DFT results

LiNbO3-type ZnTiO3 in R3c, Rh substituting for Zn, 1 in 8
functional: MACE-MPA-0 (machine-learned potential)
ΔE_sub: 2.32 eV

ZnRh₅, slab cut parallel to the (101) plane, t_film ≈ 10 Å, surface ∥ parent {331}_cubic, outermost Rh → Pt
functional: SOGGA
mean density of states in a window of roughly ±0.2 eV centred on EF: 1.248 states/eV per atom

ZrPdSi in P-62m, (10-10) surface, 11.4 Å film
functional: HSE06
remark: doubtful: it includes the strain energy of another functional's geometry
surface energy γ: 2.40 J m⁻²

NiCrSrP₂(100) in I-4m2, film 11.4 angstroms in thickness
functional: PBEsol+DMFT
max. long-lived d moment (PM state): 3.290 μB
largest instantaneous d-electron local moment: 3.541 μB

SnFe₃(111) in Pm-3m, film 8.6 angstroms in thickness
functional: LDA
total magnetic moment per atom: 1.70 μB per atom

Ca5Pb3 in P63/mcm, Ga substituting for Pb, 1 in 12
functional: r2SCAN
unit cell dimension a: 9.402 Å
lattice constant c: 6.879 Å
⟨d⟩ from the doped site to its 11 NNs: 3.447 Å
relative change in mean atomic volume: -0.710 %

Ni3AsS in Pmc21
functional: MS-PBEl
mean density of states in a window of roughly ±0.2 eV centred on EF: 0.714 states/eV per atom

ordered Sb₂S₀.₅Te₂.₅, neutral S-on-Sb antisite defect (S_Sb) (site 3 of 4) in a sheet, pure-element reservoirs, 20-atom supercell
functional: HSE06
remark: doubtful: it includes the strain energy of another functional's geometry
defect formation enthalpy ΔHf: 1.33 eV

Al₂Au₆PdNi₇ in C2
functional: PBEsol
formation energy referenced to the I4/mmm phases of Pd₄Au₃Al and Ni₄Au₃Al: 8.737 meV/atom

AlNi₂Nb in P4/mmm
functional: optB88-vdW
mean density of states in a window of roughly ±0.2 eV centred on EF: 0.686 states/eV per atom
Fermi-surface average of vF: 4.251 10⁵ m/s

CuLa₂Si₂ in C2/m, Sb substituting for Si (Sb_Si) (3-fold site), 1 in every 12 substituted
functional: PET-OMAD-S (machine-learned potential)
ΔE_sub: -0.21 eV

Al₂ZnTi₃(101) in P4/mmm, film 10.8 angstroms in thickness
functional: vdW-DF-cx
remark: doubtful: it includes the strain energy of another functional's geometry
surface energy γ: 2.25 J m⁻²

Ti₃Ca₂BaF₁₈ in Immm
functional: PET-MAD-S 1.6 (machine-learned potential)
formation energy: -3.91 eV atom⁻¹

ordered Ga₀.₆₂₅Al₀.₃₇₅Sb in Cm, Se substituting for Sb (Se_Sb) (site 2 of 8), 1 in every 24 substituted
functional: HSE06
remark: doubtful: it includes the strain energy of another functional's geometry
ΔE_sub: 0.37 eV

Nb₂Se(100) in C2/m, film 13.9 angstroms in thickness
functional: HSE06
remark: doubtful: it includes the strain energy of another functional's geometry
surface energy γ: 0.97 J m⁻²

InGeTe₃ in P-31m, 2D sheet, thickness of 2 layers
functional: HSE12
remark: doubtful
orientationally averaged effective hole mass (harmonic average): 0.262 m0

BiYSb₄O₈BrCl in I4mm
functional: SevenNet-0 (machine-learned potential)
Hill-averaged shear modulus GH: 24.73 GPa
Hill-averaged Young's modulus: 65.19 GPa
max. Γ phonon freq. (computed cell): 546.5 cm^-1
formation energy referenced to the I4/mmm phases of Bi₂Sb₄O₈BrCl and Y₂Sb₄O₈BrCl: 2.228 meV/atom
Poisson's ratio (Hill): 0.318
longitudinal wave speed cL in a polycrystal: 3.816 km s⁻¹

AgLiMnAsTe4 in I-4
functional: PBEsol
formation energy: -0.10 eV atom⁻¹

Sc₃Si(100) in Pnma, film 10.7 angstroms in thickness
functional: r2SCAN
⟨dNN⟩: 2.716 Å
slab thickness between the outermost nuclei: 9.778 Å
shortest interatomic distance d_min: 2.646 Å

ScCoFeSi2 in I-4m2
functional: OFR2
mean density of states in a window of roughly ±0.4 eV centred on EF: 0.584 states/eV per atom

BeCdHgS3 in P3m1
functional: vdW-DF3-opt1
orientationally averaged effective hole mass (harmonic average): 0.302 m0

VZr₂C in P6₃/mmc
functional: HSE03
total magnetic moment per atom: 0.39 μB per atom

GeSiC in P-3m1, neutral Si-on-Ge antisite defect (Si_Ge), cell size N_atoms = 24
functional: r2SCAN
mean density of states in a window of roughly ±0.4 eV centred on EF: 0.093 states/eV per atom

KPdH in Cmcm, neutral K vacancy, 36-atom cell
functional: PBEsol
net spin magnetisation per cell: 1 μB
maximum local spin moment: 0.080 μB